When monoclinic HfP2O7 (P21/c) is calculated with r²SCAN, the energy separation between the two highest valence bands is 0.00 eV.
We ran r²SCAN on monoclinic Cd5(BO3)3F (Cm) and found that its energy separation between the two highest valence bands is 0.02 eV.
We ran r²SCAN on orthorhombic SrCaPb (Pnma) and found that its energy separation between the two highest valence bands is 0.17 eV.
When monoclinic K2SbB3O8 (P21/c) is calculated with r²SCAN, the energy separation between the two highest valence bands is 0.00 eV.
We ran r²SCAN on monoclinic Na2ZnSbH (P21/m) and found that its energy separation between the two highest valence bands is 0.00 eV.
We ran r²SCAN on monoclinic Y2BiH3 (C2/m) and found that its energy separation between the two highest valence bands is 0.33 eV.
When SrAlTaO5 (C2/c) is calculated with r²SCAN, the energy separation between the two highest valence bands is 0.09 eV.
When cubic Ba2PdHfO6 (Fm-3m) is calculated with r²SCAN, the energy separation between the two highest valence bands is 0.00 eV.
When rhombohedral MgIn2Se2S2 (R-3m) is calculated with r2SCAN+rVV10, the energy separation between the two highest valence bands is 0.00 eV.
We ran r2SCAN+rVV10 on rhombohedral AlGeS (R-3m) and found that its energy separation between the two highest valence bands is 0.00 eV.
When KNa2P3O9 (P-1) is calculated with r²SCAN, the energy separation between the two highest valence bands is 0.08 eV.
We ran r²SCAN on orthorhombic CaLaAl3O7 (Cmm2) and found that its energy separation between the two highest valence bands is 0.00 eV.